* La2Ti2O7 (Cmc2_1), neutral V_O center (site 3 of 7), 44-atom simulation cell: DFT (PBEsol) (remark: doubtful) total magnetic moment per cell 0.222 Bohr magnetons, maximum local spin moment 0.021 Bohr magnetons
* Mo6IrCu (P4/mmm): DFT (PBE) DOS near E_F (about ±0.4 eV) 0.840 states/eV per atom